- rhombohedral yttrium oxyfluoride, Sn dopant on an Y site (Sn_Y), with chemical potentials relative to the elements of 0 eV for Sn and 0 eV for Y: r2SCAN with HSE06 band edges (remark: not checked against measurements) E_f(q = +1, EF = E_VBM) 3.59 eV, E_f(q = 0, EF = E_VBM) 7.34 eV, E_f(q = -1, EF = E_VBM) 10.90 eV, formation energy ΔEf with the Fermi level at the center of the bandgap 6.91 eV
- gas-phase reaction HfCl3(NEtMe) → HfCl3(NHMe) + C2H4: PBE0-D3(BJ) modulus of the imaginary harmonic frequency of the transition structure 826 cm⁻¹, C-H distance of the breaking bond at the TS 1.826 Å, N-C distance of the breaking bond at the TS 1.608 Å, interatomic distance between nitrogen and hydrogen in the transition state, for the bond that forms 1.113 Å
- F adsorbed on clean Ir(111), coverage 11.8 nm⁻², removal of one surface atom as IrF4(g), 0.76 nm² cell: r2SCAN+rVV10 (remark: not checked against measurements; an upper bound) energy of removal at the most favourable site found, using surface ligands where any are needed 4.79 eV
- fragmentation of surface-bound Mo(HCl)(NH)Cl into surface-bound Mo(NH)Cl and HCl on the (001) face of beta-Mo2N terminated by molybdenum and nitrogen: r2SCAN+rVV10//rev-vdW-DF2 (remark: this method puts whole depositions too far uphill) reaction energy at infinite separation of the adsorbed species -0.06 eV
- amorphous InGaZnO4 of low density (5.53 g/cm³), O atom (bonded to 3 Ga; 2.57 Å from the defect) at an O vacancy (charge +2; the missing O was bonded to 2 Ga and 2 Zn; nearest metals Zn at 2.1 Å, Ga at 2.3 Å, Ga at 2.4 Å, Zn at 2.4 Å and Ga at 2.9 Å): r2SCAN meta-GGA (remark: not checked against measurements; a learned potential made the glass; without the cell's charged background, about 0.2 eV higher per unit of positive charge; with the core hole its sign may differ) initial-state oxygen 1s core-electron binding energy minus its mean value in the film without defects 1.37 eV, initial-state oxygen 1s core-electron binding energy minus that of the same atom without the defect 0.89 eV
- organosilicate glass (SiCOH) with one methyl group to each Si (modelled as Si22C22O33H66), one N2 molecule, at one cell's bottleneck, centred 1.81 Å from the nearest atom of the undisturbed glass, closest contact N to H 2.46 Å: r2SCAN+rVV10 (remark: not checked against measurements; the glass is a bond-switching model; one of the path's saddles is unconfirmed, so the barrier may be too low) overall permeation barrier along the optimal minimum-energy path (MEP) through the glass, referenced to the isolated gas species 0.17 eV, diffusion barrier (highest point on the lowest-barrier path through the glass, relative to the lowest-energy site) 0.39 eV, ZPE-corrected minus uncorrected permeation barrier 0.04 eV
- H_i in a supercell of m-HfO2(010) between Pt(111) electrode slabs, 8.8 Å from the electrode's outer plane at interface 2, in the monoclinic HfO2, 9.4×10¹³ per cm²: HSE06 hybrid DFT (remark: one site in one model; run without spin) defect charge q for the Fermi level at that of the electrode 1 e, electrons donated by the defect to the electrode (Bader) 0.40, shortest bond distance from the H atom, to a neighboring O 0.970 Å, Q_Bader(H) 0.59 e
- polar dissociation of an isolated MoF3(NH2) molecule to MoF2(NH2)⁺ and F⁻ by electron impact: r2SCAN-D4//ωB97X-D3(BJ) (remark: not checked against measurements) thermodynamic threshold energy at 0 K 9.67 eV
- amorphous Ta2O5 surface bearing 4.7 OH groups per nm², reaction O-H* + MoO2Cl2 → O-MoO2Cl* + HCl, 1.27 nm² cell: optB88-vdW//r2SCAN+rVV10 (remark: r2SCAN+rVV10 missed its lab check on barriers; a higher saddle may lie on the way; a lower path may exist; a proton moves first, over the path's highest saddle; includes a surface proton's move; one patch of a glass that a learned potential made; other bonds change too; the slab has a lower form) ΔE‡ (from the adsorbed state) 0.41 eV
- In-Ga-O in the amorphous phase (In:Ga at. ratio 2:1), In atom (neighbours O at 2.09, 2.10, 2.12, 2.18 and 2.36 Å; nearest metal Ga at 2.89 Å; 5.04 Å from the defect) at an O vacancy (charge +1; the missing O was bonded to 2 In and 1 Ga; nearest metals Ga at 1.9 Å, In at 2.0 Å, In at 2.7 Å, In at 3.3 Å and In at 3.5 Å): r2SCAN meta-GGA (remark: a learned potential made the glass; it may ionize in a larger cell; this form is never the stable one in HSE06) spin-up minus spin-down s-electron count in the atomic PAW sphere 0.006 electrons, p component of the local spin magnetization in the PAW sphere 0.002 electrons, d spin density integrated over the atom's PAW sphere 0.001 electrons
- an isolated pair of neutral Ca and Os atoms, lowest electronic state found: scalar-relativistic r2SCAN highest occupied orbital eigenvalue εH at 0.7 Å -3.99 eV, highest occupied orbital eigenvalue εH at 0.8 Å -4.89 eV, highest occupied orbital eigenvalue εH at 0.9 Å -6.31 eV, highest occupied orbital eigenvalue εH at 1 Å -5.91 eV, highest occupied orbital eigenvalue εH at 1.1 Å -5.52 eV, highest occupied orbital eigenvalue εH at 1.2 Å -5.26 eV
- the reaction CH2CO* → CH2C* + O* on Mo(321): harmonic transition-state theory on rev-vdW-DF2 (remark: this method missed its lab check on barriers) log10 of the rate constant of the forward reaction in s⁻¹ at 200 °C 9.9, log10 of the rate constant of the forward reaction in s⁻¹ at 300 °C 10.5, log10 of the rate constant of the forward reaction in s⁻¹ at 400 °C 10.9, log10 of the reverse rate constant in s⁻¹ at 300 °C, per site at unit coverages -3.9, log10 of the reactive sticking probability at 300 °C 0.0
- surface reaction CCCCC_ads → CCC_ads + C2_ads over Ru(0001): optB88-vdW//rev-vdW-DF2 (remark: not checked against measurements) reaction energy at infinite separation of the adsorbed species -0.14 eV
- scandium trialuminide (No. 221), substitutional Mg on the Sc sublattice at an anti-phase boundary on (111), with a shift of 1/2[1-10]: RPBE on rescaled r2SCAN geometries (VASP) (remark: not checked against measurements; the reference site may not be converged) ΔE_seg (site adjacent to the fault plane, nearest position, negative = segregation favored) -0.429 eV
- N2 adspecies on the Si termination of tetragonal MoSi2(112): rev-vdW-DF2 d_N–N of the adsorbed species 1.10 Å
- pristine (-111) facet of m-HfO2, surface Hf atom (bonded to 6 O, and to F of the adsorbate; 0.8 Å below the adsorbate-free surface's top heavy atom) beside the adsorbed product of the step MoF6 → MoF5* + F*, coverage 0.76 per nm²: HSE06 ΔSCF on r2SCAN+rVV10 geometries (remark: its lab check passed, but had no case like this; its calibration, in a metal, may not carry over; the product may have lower forms; less sure for a transition metal in a compound) Hf 4f7/2 binding energy (referenced to the vacuum level of the adsorbate-free surface, calibrated to one measured line) 21.68 eV
- Ni2HfSb (P63/mmc), r2SCAN structure: PBEsol + Boltzmann transport with a constant relaxation time (remark: the same calculation in r2SCAN missed its lab check on Hall coefficients for a constant mean free path; so anisotropic that a polycrystal's value can lie far from the mean) ordinary low-field Hall coefficient RH for B ∥ a at 295 K (negative for electrons) 3.81 ×10⁻¹⁰ m³/C, low-field ordinary RH (295 K, H ∥ c) 8.26 ×10⁻¹⁰ m³/C, ordinary Hall coefficient R0 in the weak-field limit at 295 K, averaged over directions (negative for electron-like carriers) 5.29 ×10⁻¹⁰ m³/C
- cubic boron arsenide (No. 216), Hf dopant on a B site (Hf_B), charge +1, Hf relaxed off the site, no free-carrier scattering: r2SCAN + T-matrix and Boltzmann transport (remark: this method missed its lab check on dopants that give free carriers) defect concentration nd that lowers κL by 10% at 300 K 2.7e+17 cm⁻³, defect concentration nd that lowers κL by 50% at 300 K 2.7e+18 cm⁻³
- amorphous In-Ga-Zn oxide (In:Ga:Zn = 1:1:4), H atom (neighbours Ga at 1.71 Å (which has 3 O), Zn at 1.74 Å (3 O); nearest O at 2.79 and 2.91 Å) at an O vacancy holding one H (charge +1; as H on metal; the missing O was bonded to 1 Ga and 2 Zn; nearest metals Zn at 1.9 Å, Ga at 1.9 Å, Zn at 2.3 Å, Zn at 3.5 Å and In at 3.6 Å): LAK on r2SCAN geometries (remark: such values missed their lab check, which had only other elements; a learned potential made the glass) electric quadrupole coupling constant C_Q of the ²H nucleus 0.051 MHz, EFG asymmetry parameter η 0.72
- AlN(0001), with NH2 on three in four of the top Al atoms and NH3 on the rest, F atom (in CHF2; bonded to C; accepting 2 H bonds from N; one of 2 alike) of reacted CF2 (turned into CHF2 (with H from the slab, on N)), coverage 1.00 per nm²: r2SCAN ΔSCF on r2SCAN+rVV10 geometries (remark: its lab check passed, but had no case like this; the slab has an unscreened polarization field; the slab's own field lowers the top's lines by roughly 0.55 eV against the substrate's; other products may be lower) F 1s binding energy (referenced to the vacuum level of the adsorbate-free surface, calibrated to one measured line) 690.35 eV
- gaseous InH3(NHMe2), name: (dimethylamine)trihydridoindium: ωB97M-V//ωB97X-D3(BJ) (remark: not checked against measurements; the ion is at best metastable) VDE of the anion (dissociated into weakly bound fragments) 1.42 eV
- gas-phase reaction HCl → Cl + H: a collision-limit estimate on r2SCAN-D4//PBE0-D3(BJ) with Lindemann falloff (remark: not checked against measurements) log10(k_max / s⁻¹) at 300 °C in 100 Pa N2, with k_max an upper bound on the rate constant -31.7
- α-cristobalite SiO2(101) slab with single (Q3) silanols at a coverage of 4.9 nm⁻², Si atom (in Cl4H2NSi2; bonded to N, Cl and Si, and to O of the surface) of the adsorbed product of the step O-Si(SiCl3)Cl2* + NH3 → O-Si(SiCl3)Cl(NH2)* + HCl (earlier: Si2Cl6 binds at O-H and loses Cl as HCl; SiCl3 = trichlorosilyl), coverage 0.61 per nm²: r2SCAN+rVV10 (remark: the product may have lower forms) interatomic distance between bonded Si and N atoms 1.72 Å, interatomic distance between bonded Si and Cl atoms 2.05 Å, length of the Si–Si bond 2.35 Å, d(Si–O_surf) 1.60 Å, Δz above the uppermost heavy atom of the adsorbate-free surface 1.5 Å
- zinc-blende GaP (F-43m), vacancy of Ga next to a vacancy of P, charge +2, spin 1, about Cs symmetry, nucleus: P with 4 Ga at 2.36 to 2.38 Å, 6.61 Å from the atom with the most spin, mean of 2 alike: HSE06 hybrid DFT spin-up minus spin-down electron count in the atom's Voronoi cell 0.040 electrons, site-projected net spin of s character (PAW sphere) 0.002 electrons, integrated p spin density inside the atomic PAW sphere 0.025 electrons